According to PBE+U, double perovskite barium manganese tungstate has a theoretical gap between filled and empty bands at the mesh's k-points, which can be wider than the band gap (0 if under 0.1 eV) of 2.86 eV.
At the DFT (r2SCAN) level, Na4AuCoO5 (Cmcm) shows a theoretical gap between filled and empty bands at the mesh's k-points, which can be wider than the band gap (0 if under 0.1 eV) of 1.80 eV.
According to PBE+U, Fe2Mn2O7 (Fdd2) has a theoretical gap between filled and empty bands at the mesh's k-points, which can be wider than the band gap (0 if under 0.1 eV) of 1.02 eV.
According to PBE+U, Ag1 Cu3 F12 Ni2 (Cmmm, No. 65) has a theoretical gap between filled and empty bands at the mesh's k-points, which can be wider than the band gap (0 if under 0.1 eV) of 0.00 eV.
According to PBE+U, cubic gadolinium pyrogermanate has a theoretical gap between filled and empty bands at the mesh's k-points, which can be wider than the band gap (0 if under 0.1 eV) of 2.62 eV.
According to PBE+U, NaMn6TlO12 (P2) has a theoretical gap between filled and empty bands at the mesh's k-points, which can be wider than the band gap (0 if under 0.1 eV) of 0.31 eV.
At the PBE+U level, Cr2 O6 Sb1 Tl3 (C2/m, No. 12) shows a theoretical gap between filled and empty bands at the mesh's k-points, which can be wider than the band gap (0 if under 0.1 eV) of 0.00 eV.
According to PBE+U, Cr3 Lu1 O12 V4 (C2/m, No. 12) has a theoretical gap between filled and empty bands at the mesh's k-points, which can be wider than the band gap (0 if under 0.1 eV) of 0.00 eV.
According to PBE+U, O12 Re2 Sr4 V1 (R-3, No. 148) has a theoretical gap between filled and empty bands at the mesh's k-points, which can be wider than the band gap (0 if under 0.1 eV) of 0.00 eV.
According to PBE+U, Ba2 K1 O9 V3 (P-3m1, No. 164) has a theoretical gap between filled and empty bands at the mesh's k-points, which can be wider than the band gap (0 if under 0.1 eV) of 0.44 eV.
At the DFT-PBE level, HfMn2P (I41/amd) shows a theoretical gap between filled and empty bands at the mesh's k-points, which can be wider than the band gap (0 if under 0.1 eV) of 0.00 eV.
At the DFT (r2SCAN) level, Co2 O6 Rh1 Sb1 (R3, No. 146) shows a theoretical gap between filled and empty bands at the mesh's k-points, which can be wider than the band gap (0 if under 0.1 eV) of 0.85 eV.
According to DFT (r2SCAN), Cs2LiVO4 (Cmc21) has a theoretical gap between filled and empty bands at the mesh's k-points, which can be wider than the band gap (0 if under 0.1 eV) of 4.09 eV.
According to DFT (r2SCAN), Mn6GaO8 (R-3m) has a theoretical gap between filled and empty bands at the mesh's k-points, which can be wider than the band gap (0 if under 0.1 eV) of 0.00 eV.
At the DFT-PBE level, C1 Cr4 Fe2 (Fd-3m, No. 227) shows a theoretical gap between filled and empty bands at the mesh's k-points, which can be wider than the band gap (0 if under 0.1 eV) of 0.00 eV.
At the PBE+U level, C8 Eu1 Ge2 Si4 (Imm2, No. 44) shows a theoretical gap between filled and empty bands at the mesh's k-points, which can be wider than the band gap (0 if under 0.1 eV) of 0.00 eV.